Calculated properties

r2SCANh, of the electrons alone, at long wavelengths gives Hg2GeSe4 [No. 82] a birefringence of 0.090 and a refractive index of 2.885.

r2SCANh, of the electrons alone, at long wavelengths predicts that LiSO3Cl [C2/m] has a birefringence of 0.093 and a refractive index of 1.464.

PBEsol+U, on the structure from r2SCAN, of the electrons alone, at long wavelengths gives FeCuCa2O3Se [No. 129] a birefringence of 0.181 and a refractive index of 2.659.

r2SCAN, of the electrons alone, at long wavelengths gives AgCsO [No. 139] a birefringence of 0.186 and a refractive index of 1.915.

r2SCAN, of the electrons alone, at long wavelengths gives calcium orthoplumbate (Ca2PbO4) [No. 55] a birefringence of 0.100 and a refractive index of 2.066.

r2SCANh, of the electrons alone, at long wavelengths gives sodium hexatitanate (Na2Ti6O13) [No. 12] a birefringence of 0.241 and a refractive index of 2.119.

HSE06, of the electrons alone, at long wavelengths gives Nb2Ba4O9 [No. 176] a birefringence of 0.114 and a refractive index of 1.886.

HSE06, of the electrons alone, at long wavelengths gives orthorhombic yttrium tungstate a birefringence of 0.016 and a refractive index of 1.595.

r2SCANh, of the electrons alone, at long wavelengths gives AlSb3O6 [No. 36] a birefringence of 0.237 and a refractive index of 2.045.

HSE06, of the electrons alone, at long wavelengths gives In5Bi3S12 [No. 2] a birefringence of 0.223 and a refractive index of 2.885.

r2SCAN, of the electrons alone, at long wavelengths predicts that CaZrV2O8 [I-4m2] has a birefringence of 0.224 and a refractive index of 2.096.

r2SCAN, of the electrons alone, at long wavelengths gives RbNbO8P2 [No. 14] a birefringence of 0.092 and a refractive index of 1.651.

r2SCANh, of the electrons alone, at long wavelengths gives Ba2CdTeO6 [R-3] a birefringence of 0.002 and a refractive index of 1.974.

PBE0, of the electrons alone, at long wavelengths predicts that tetragonal BaO2 [I4/mmm] has a birefringence of 0.065 and a refractive index of 1.791. When it is measured, the refractive index is 1.85 (at 589 nm, greatest principal value).

B3LYP, of the electrons alone, at long wavelengths gives sodium tantalum oxide (NaTaO3) [No. 167] a birefringence of 0.013 and a refractive index of 2.102.

HSE06, of the electrons alone, at long wavelengths gives La4Ba3O9 [No. 146] a birefringence of 0.011 and a refractive index of 1.930.

HSE06, of the electrons alone, at long wavelengths gives CdCu2SiTe2S2 [No. 42] a birefringence of 0.177 and a refractive index of 2.709.

HSE06, of the electrons alone, at long wavelengths gives Sr5Ga6O14 [P21/c] a birefringence of 0.010 and a refractive index of 1.764.

HSE06, on the structure from r2SCAN+U, of the electrons alone, at long wavelengths predicts that V3K2O8 [No. 100] has a birefringence of 0.215 and a refractive index of 1.774.

r2SCAN, of the electrons alone, at long wavelengths predicts that zinc telluride (ZnTe) [No. 216] has a birefringence of 0.000 and a refractive index of 2.801. In experiments on it, the refractive index is 3.01 (cubic, point group -43m, single crystal, at 616 nm).

HSE06, on the structure from r2SCAN+U, of the electrons alone, at long wavelengths predicts that K2Cu3Ge5O14 [P-1] has a birefringence of 0.124 and a refractive index of 1.758.

r2SCAN, of the electrons alone, at long wavelengths gives Bi3LaTe6 [No. 160] a birefringence of 0.926 and a refractive index of 4.242.

r2SCANh, of the electrons alone, at long wavelengths predicts that ordered MgSiAs1.5P0.5 [No. 5] has a birefringence of 0.060 and a refractive index of 2.835.

r2SCAN, of the electrons alone, at long wavelengths predicts that chalcopyrite lithium aluminum telluride has a birefringence of 0.054 and a refractive index of 2.367.